Q: What does the study of a defect (r²SCAN, against HSE06's band edges, with one trapped carrier's self-interaction removed) give for the Zr_Pa defect in Li3PaS4 (space group P2/c, no. 13)?
A: The defect's formation energy in mid-gap, under the growth that favours it is 0.17 eV.

Q: What does the study of a defect (r²SCAN, against HSE06's band edges, with one trapped carrier's self-interaction removed) give for the Pb_Ti defect in ordered Ba0.25Sr0.75TiO3 (space group I4mm, no. 107)?
A: The defect's formation energy in mid-gap, under the growth that favours it is 1.02 eV.

Q: What does the study of a defect (r²SCAN, against HSE06's band edges) give for Bi on Zr's site in Zr3N4 (space group Pnma)?
A: The defect's formation energy in mid-gap, under the growth that favours it is 4.13 eV.

Q: What does the study of a defect (r²SCAN+rVV10, against HSE06's band edges) give for Zn on In's site in AgHg2InS4 (space group Cm)?
A: The defect's formation energy in mid-gap, under the growth that favours it is 0.46 eV.

Q: What does the study of a defect (r²SCAN, against HSE06's band edges) give for the Sb_Mo defect in AgMoO2(PO4) (space group P2_1/c, no. 14)?
A: The defect's formation energy in mid-gap, under the growth that favours it is 1.75 eV.

Task: estimate the the study of a defect (r²SCAN, against HSE06's band edges) result for the Ag_i defect in ordered AlSb0.5P0.5 (space group I-42d, no. 122).
Answer: defect's formation energy in mid-gap, under the growth that favours it 1.61 eV and interstitial's formation energy in mid-gap, from its element 1.61 eV

Q: What does the study of a defect (r²SCAN+rVV10, against HSE06's band edges) give for the Fe_Si defect in Ag2CdSiSe3S (space group Cm, no. 8)?
A: The defect's formation energy in mid-gap, under the growth that favours it is 0.55 eV.

Task: estimate the the study of a defect (r²SCAN+rVV10, against HSE06's band edges) result for the Sn_Sb defect in SbS2 (space group C2/m, no. 12).
Answer: defect's formation energy in mid-gap, under the growth that favours it 0.38 eV

Task: estimate the the study of a defect (r²SCAN, against HSE06's band edges) result for Ir on Si's site in diamond cubic Si (space group Fd-3m).
Answer: defect's formation energy in mid-gap, under the growth that favours it 2.17 eV

Task: estimate the the study of a defect (r²SCAN, against HSE06's band edges) result for the Ni_Zr defect in Bi2ZrO5 (space group Pnma, no. 62).
Answer: defect's formation energy in mid-gap, under the growth that favours it 0.40 eV

Q: What does the study of a defect (r²SCAN, against HSE06's band edges) give for the Zn_P defect in β-CdP2 (space group P4_32_12, no. 96)?
A: The defect's formation energy in mid-gap, under the growth that favours it is 1.95 eV and the defect's formation energy in mid-gap on its cheapest site, under the growth that favours it is 1.95 eV.

Task: estimate the the study of a defect (r²SCAN, against HSE06's band edges) result for the Pt_Mg defect in ordered Mg0.75Cd0.25S (space group P-43m, no. 215).
Answer: defect's formation energy in mid-gap, under the growth that favours it 2.48 eV

Q: What does the study of a defect (r²SCAN, against HSE06's band edges) give for the Ag_i defect in Mg2ZnO3 (space group P-3m1, no. 164)?
A: The defect's formation energy in mid-gap, under the growth that favours it is 6.47 eV and the mid-gap cost of interstitial Ag from its element is 6.47 eV.

Task: estimate the the study of a defect (r²SCAN, against HSE06's band edges) result for Pd on Ti's site in Ti9SnO20 (space group C2/m).
Answer: defect's formation energy in mid-gap, under the growth that favours it 0.89 eV

Task: estimate the the study of a defect (r²SCAN, against HSE06's band edges) result for Au on Ag's site in chalcopyrite AgInS2 (space group I-42d).
Answer: defect's formation energy in mid-gap, under the growth that favours it 0.53 eV

Task: estimate the the study of a defect (r²SCAN+rVV10, against HSE06's band edges) result for interstitial H in Mg3HgTe4 (space group P-43m).
Answer: defect's formation energy in mid-gap, under the growth that favours it 1.55 eV